Pt2Si3 in P63/mmc, Rh substituting for Si (6-fold site), 1 in 18
functional: r2SCAN
a-axis lattice constant: 3.909 angstrom
c-axis lattice parameter: 12.03 angstrom
doped-site bond distance d_avg, averaged over the 6 nearest neighbours: 2.694 angstrom
relative change in volume per atom: 0.126 %

BaMgBiF in P4/nmm, (100) face, d_slab = 9.3 Å
functional: HSE06
surface formation energy: 0.57 J m-2

Ga2V2O7 in C2/m, (110) surface, 9.7 Å film
functional: HSE06
magnetization M: 0.18 μB/atom

BaSrAg2Zn2 in P-3m1, (11-20) surface, 6.9 Å film
functional: optB88-vdW
work function φ: 2.27 eV

TaTiMoAl8Ni in P3m1
functional: r2SCAN
cell volume per atom: 14.9 Å3/atom

WMoSTe3 in Pm, V(Mo)^0 defect (8-fold site), 24-atom cell, chemical potentials of the pure elements
functional: r²SCAN+rVV10
energy of formation: 2.58 eV

Ag3AuSn2S4Te2 in P1
functional: PET-OMAD-S+D3(BJ) (machine-learned potential)
remark: doubtful: the cell and its end members may not have kept one structure
energy relative to the composition-weighted average of Ag2SnS2Te and Au2SnS2Te in their Cmc21 forms: 3.247 meV per atom

Y2Ag2SeSTe2 in Cm
functional: HSE06
theoretical band-gap energy: 2.37 eV